Computed values

AgPd5Cd2 (I4/mmm) was studied in SevenNet-l3i5 (machine-learned potential) (remark: doubtful: the cell and its end members may not have kept one structure), where its E_mix (ref. Ag3Cd and Pd3Cd, both Pm-3m) equals -42.79 meV/atom.
Within RPA@r²SCAN, Ag2PdCd (P4/mmm) (remark: doubtful: the cell and its end members may not have kept one structure) is found to have an E_mix (ref. Ag3Cd and Pd3Cd, both Pm-3m) of -77.44 meV/atom.